At the r2SCAN on HSE06 geometries level, interstitial O neighboring interstitial O in monoclinic HfO2 (charge -1, spin 1/2, about C1 symmetry, nucleus: Hf with 7 O at 2.05 to 2.25 Å, 3.02 Å from the atom with the most spin) (remark: this charge is never the stable one) shows a site spin magnetisation (Voronoi-cell integration) of -0.009 electrons.
At the HSE06 level, a Ni atom occupying a Si lattice site in 4H-SiC (4H polytype, charge -2, spin 1, on the hexagonal site of Si, about C3v symmetry, nucleus: Si with 4 C at 1.81 to 1.91 Å, 3.05 Å from the atom with the most spin, mean of 3 alike) shows a site spin magnetisation (Voronoi-cell integration) of 0.007 electrons, a s-orbital spin population in the atom's PAW sphere of 0.002 electrons, a net p-electron spin within the atom's projector augmented-wave sphere of 0.003 electrons and a d contribution to the site's PAW-sphere spin magnetisation of 0.001 electrons.
According to r2SCAN on HSE06 geometries, a Fe interstitial in zinc blende SiGe (an ordered alloy, charge +1, spin 3/2, about C3v symmetry, nucleus: Ge with 4 Si at 2.38 to 2.40 Å, 4.89 Å from the atom with the most spin) has a site spin magnetisation (Voronoi-cell integration) of 0.032 electrons.
According to HSE06, a Mn atom occupying a Si lattice site in β-Si3N4 (charge 0, spin 3/2, about Cs symmetry, nucleus: Si with 4 N at 1.72 to 1.73 Å, 3.03 Å from the atom with the most spin) has a site spin magnetisation (Voronoi-cell integration) of 0.007 electrons, a s-orbital spin population in the atom's PAW sphere of 0.001 electrons, a net p-electron spin within the atom's projector augmented-wave sphere of 0.002 electrons and a d contribution to the site's PAW-sphere spin magnetisation of 0.002 electrons.
At the PBEsol on HSE06 geometries level, a substitutional Au dopant neighboring a C interstitial in diamond cubic Si (Fd-3m, #227) (charge -2, spin 1/2, about Cs symmetry, nucleus: Si with 4 Si at 2.30 to 2.36 Å, 3.35 Å from the atom with the most spin, mean of 2 alike) (remark: another electronic state than HSE06's) shows a site spin magnetisation (Voronoi-cell integration) of 0.028 electrons.
According to DD-PBE0 on HSE06 geometries, a Pb atom occupying a Si lattice site in quartz (SiO2) (P3_221, #154) (charge +1, spin 1/2, about C1 symmetry, nucleus: Si with 4 O at 1.60 to 1.64 Å, 3.35 Å from the atom with the most spin) (remark: HSE06, which gave the structure, may spread the hole too far) has a site spin magnetisation (Voronoi-cell integration) of -0.001 electrons.
According to PBEsol on HSE06 geometries, an Ag atom occupying a Ga lattice site in ZnGaInO4 (P2/m, #10) (Ga and Zn ordered in rows, charge +1, spin 1/2, about Cs symmetry, nucleus: Ag with 5 O at 1.97 to 2.25 Å, part of the defect, 2.25 Å from the atom with the most spin) has a site spin magnetisation (Voronoi-cell integration) of 0.134 electrons.
At the DD-PBE0 on HSE06 geometries level, a Cu atom occupying a Zn lattice site neighboring a N atom occupying an O lattice site in zincite (ZnO) (charge 0, spin 1, about C1 symmetry, nucleus: Cu with 1 N at 1.82 Å and 3 O at 1.98 to 2.02 Å, part of the defect and with the most spin) shows a site spin magnetisation (Voronoi-cell integration) of 0.777 electrons.
According to HSE06, the Hf vacancy in hafnon (HfSiO4) (charge +2, spin 1, about C2 symmetry, nucleus: Si with 4 O at 1.60 to 1.70 Å, 1.7 Å from the atom with the most spin, mean of 2 alike) (remark: the state is in doubt) has a site spin magnetisation (Voronoi-cell integration) of -0.005 electrons, a s-orbital spin population in the atom's PAW sphere of -0.004 electrons, a net p-electron spin within the atom's projector augmented-wave sphere of -0.009 electrons and a d contribution to the site's PAW-sphere spin magnetisation of 0.002 electrons.
According to HSE06, an Al atom occupying a Si lattice site neighboring the N vacancy in sinoite (Si2N2O) (charge -1, spin 1/2, about C1 symmetry, nucleus: Si with 1 O at 1.65 Å and 2 N at 1.74 to 1.77 Å, 2.99 Å from the atom with the most spin) has a site spin magnetisation (Voronoi-cell integration) of 0.287 electrons, a s-orbital spin population in the atom's PAW sphere of 0.068 electrons, a net p-electron spin within the atom's projector augmented-wave sphere of 0.089 electrons and a d contribution to the site's PAW-sphere spin magnetisation of 0.010 electrons.